Simulation summary

* TiHf₂N₃ (space group Immm): SG4 formation energy from the elements -1.87 eV/atom
* Bi₂Cu₂O₂SSe (space group P4mm), +2.4% uniaxial strain along [001]: HSE06+D3(BJ) (remark: without LO-TO splitting) highest Γ-point phonon frequency 462 cm⁻¹
* SnFeMn₂ (space group F4̄3m): HSE06 electronic DOS in a window of about ±0.2 eV centered on the Fermi energy 0.471 states/eV per atom, spin polarization near the Fermi level -65.51 %, max. atomic spin moment ms 4.281 Bohr magnetons
* AgZn₄Y (space group F4̄3m): WC V/N 16.7 A^3/atom
* Al₂AgCuCo₄ (space group Cmmm), +4.5% biaxial strain in the (001) plane: r2SCAN (remark: doubtful: two programs disagree under PBEsol) unit cell dimension b 7.517 angstrom, minimum distance from Al to its nearest neighbors 2.585 angstrom
* hcp Au (space group P63/mmc), +1% uniaxial strain along [11-20]: PBEsol lowest zone-centre optic mode frequency (negative when imaginary) 37.75 cm⁻¹
* Sr₆AsN (space group C2/m), -1% uniaxial strain along [100]: r2SCAN calculated Eg 0.00 eV
* Rh3Sn (space group P63/mmc): r2SCAN formation energy from the elements -0.27 eV/atom
* CsYHgF6 (space group P312), +2% uniaxial strain along [0001]: PBEsol calculated Eg 3.45 eV
* GaPtRuGe (space group F4̄3m): MACE-MPA-0 (machine-learned potential) (remark: doubtful: the cell is unstable against strain in DFT) c11 180.8 GPa, c12 196.4 GPa, c44 19.69 GPa
* In2Ga3As4Sb (space group R3m): BEEF-vdW V/N 27.9 A^3/atom
* Zn₂CaP₂ (space group P3̄m1), +1.5% uniaxial strain along [11-20]: r2SCAN mean lateral strain ε_lat -0.305 %
* SnNi₃N (space group Pm3̄m): vdW-DF3-opt2 V/N 11.7 A^3/atom
* Ga₃NAs₂ (space group I4̄m2): PBEsol (remark: without LO-TO splitting) highest Γ-point phonon frequency 435 cm⁻¹
* AlGa₃N₂P₂ (space group P3m1), +0.75% uniaxial strain along [11-20]: PBEsol (remark: doubtful) electron-phonon coupling constant λ 0.172, electronic mean free path at T = 300 K 23.54 nm
* Hg₂Be₂STe₃ (space group Pmm2), -1% biaxial strain in the (001) plane: PBEsol ΔE vs. the undeformed cell 1.104 meV atom⁻¹, direction-averaged in-plane stress σip (positive for tension) -0.703 GPa